compound, symmetry, case, method, remark, result, measured
orthorhombic CaGe₂O₅, -, -, SCAN, -, heat of formation -2.28 eV atom⁻¹, -
YGaSn2, Pmma, no spin, DFT-r2SCAN, -, V/N 24.7 Å³/atom, -
Mn₄ScN₅, "R3̄m, no. 166", -, DFT-r2SCAN, -, shear elastic modulus 109 GPa; Young's modulus of elasticity 276 GPa, -
BiO(NO3), P21/m, (001) surface, "HSE06, as a correction to r2SCAN+rVV10", about 1.0 eV more on a face of like energy, HSE06 ionisation potential (IP) 7.45 eV; depth of the HSE06 conduction band edge below the vacuum level at the most stable surface 3.53 eV, -
LiLa₂NiO₆, "R3̄, no. 148", -, DFT-r2SCAN, -, mass per unit volume 6.58 g/cm³; crystal binding energy relative to isolated atoms 5.61 eV atom⁻¹; total density of states (TDOS) at EF 0.587 per eV per atom, -
ZnI₂, "I4₁/acd, no. 142", I-site Te (TeI), "the study of a defect (r2SCAN+rVV10, against HSE06's band edges)", -, defect formation energy at mid-gap under the most favorable growth conditions 1.29 eV, -
Be₂SiC₂, "P4₂/nmc, no. 137", -, G₀W₀@r2SCAN, -, G0W0-corrected r2SCAN minimum direct band gap 2.18 eV; minimum direct gap minus fundamental gap from G0W0 on top of r2SCAN 0.22 eV, -
NaLi₃CaGd₄Mg₃Si₄O₁₆F₈, "C2, no. 5", -, DFT-HSE06, -, calculated direct gap Eg^dir 5.92 eV; mass per unit volume 4.77 g/cm³; energy relative to competing phases 15 meV/atom, -
Mg₃Ni₂₀B₆, "Fm3̄m, no. 225", "(1 0 0) facet, without spin polarization", DFT-r2SCAN, -, electron work function 4.56 eV, -
In₄Al₄SbAs₇, "P222₁, no. 17", -, r2SCAN+rVV10, -, magnetic moment per atom 0.00 μB/atom, -
BaLa9As8SeS, Cm, -, r2SCAN+rVV10, -, magnetic moment per atom 0.00 μB/atom, -
ZnO2, Pa-3, Cu on Zn's site, "r2SCAN, against HSE06's band edges", -, donor ionization energy 3.35 eV; distance of the deepest charge transition level from the closer band edge 1.96 eV; dopant acceptor ionisation energy from the valence-band edge 1.96 eV, -
HgZnGe₂P₄, "I4̄, no. 82", -, r2SCAN+rVV10, -, mass per unit volume 5.32 g/cm³; energy relative to competing phases 11 meV/atom; crystal binding energy relative to isolated atoms 3.23 eV atom⁻¹, -
Mg₃Sc₂Hf₃O₃N₅, "P4/mmm, no. 123", -, DFT-r2SCAN, -, mass per unit volume 7.80 g/cm³; crystal binding energy relative to isolated atoms 6.40 eV atom⁻¹; total density of states (TDOS) at EF 0.139 per eV per atom, -
GdMgBO₄, "Pnma, no. 62", -, DFT-r2SCAN, -, bulk modulus K 174 GPa, -
AlB2-type YSi₂, -, -, DFT (LDA), -, calculated energy band gap 0.00 eV, "YSi2 (phase not stated): band gap 0 eV (metallic, no gap)"
SrNiGa₂Ge, "I4mm, no. 107", "(1 0 0) facet, without spin polarization", DFT-r2SCAN, -, γ_surf 0.95 J/m^2, -
Ca₅O₄Te, "P2₁/m, no. 11", -, DFT-r2SCAN, -, V/N 18.7 Å³/atom, -
ZnAl2SnAs4, I-42m, -, HSE06+D3, -, V/N 23.2 Å³/atom, -
NiIn₃, "P4/nmm, no. 129", -, DFT-r2SCAN, -, V/N 21.6 Å³/atom, -
Si4C4F, P-3m1, -, r2SCAN+rVV10, -, V/N 10.7 Å³/atom, -
NiPdTe, P4/nmm, -, r2SCAN+rVV10, -, heat of formation -0.18 eV atom⁻¹, -
Cu₃O₄, "Cmmm, no. 65", (1 3 0) facet, r2SCAN+U+rVV10, -, γ_surf 0.80 J/m^2, -
La₂AlB₁₀, "I4̄m2, no. 119", -, DFT-r2SCAN, -, V/N 11.7 Å³/atom, -